We ran r2SCAN meta-GGA on MnPt12Zn3 in P4/mmm and found that its elastic constant (C11) is 308 GPa, its elastic constant (C12) is 194 GPa, its elastic constant (C13) is 197 GPa, its elastic constant (C33) is 305 GPa, its elastic constant (C44) is 103 GPa and its elastic constant (C66) is 103 GPa. When Rb2Ti4O9 in C2/m is calculated with r2SCAN meta-GGA, the elastic constant (C11) is 70.6 GPa, the elastic constant (C12) is 46.5 GPa, the elastic constant (C13) is 54.5 GPa, the elastic constant (C22) is 212 GPa, the elastic constant (C23) is 63.8 GPa and the elastic constant (C33) is 153 GPa. We ran r2SCAN meta-GGA on TaNbCo2 in P21/m and found that its elastic constant (C46) is 4.0 GPa. We ran r2SCAN+rVV10 on LaAuS2 in C2/m and found that its elastic constant (C11) is 71.1 GPa, its elastic constant (C12) is 41.8 GPa, its elastic constant (C13) is 40.7 GPa, its elastic constant (C22) is 78.9 GPa, its elastic constant (C23) is 52.8 GPa and its elastic constant (C33) is 88.9 GPa. When NbMoSe4 in P-6m2 is calculated with r2SCAN+rVV10, the elastic constant (C11) is 168 GPa, the elastic constant (C12) is 52.5 GPa, the elastic constant (C13) is 14.9 GPa, the elastic constant (C33) is 39.6 GPa and the elastic constant (C44) is 11.3 GPa. We ran r2SCAN meta-GGA on Ca3PdPt2 in Cmmm and found that its elastic constant (C11) is 113 GPa, its elastic constant (C12) is 43.1 GPa, its elastic constant (C13) is 62.5 GPa, its elastic constant (C22) is 111 GPa, its elastic constant (C23) is 62.6 GPa and its elastic constant (C33) is 95.6 GPa. We ran r2SCAN meta-GGA on Pd4Cu3Sb2 in C2/m and found that its elastic constant (C44) is 47.6 GPa, its elastic constant (C55) is 28.9 GPa, its elastic constant (C66) is 49.9 GPa, its elastic constant (C15) is 14.2 GPa, its elastic constant (C25) is -7.6 GPa and its elastic constant (C35) is -12.5 GPa. When Cu2ZrTeS2 in C2/m is calculated with r2SCAN meta-GGA, the elastic constant (C44) is 1.8 GPa, the elastic constant (C55) is 20.8 GPa, the elastic constant (C66) is 28.3 GPa, the elastic constant (C15) is 18.1 GPa, the elastic constant (C25) is 13.5 GPa and the elastic constant (C35) is 17.1 GPa.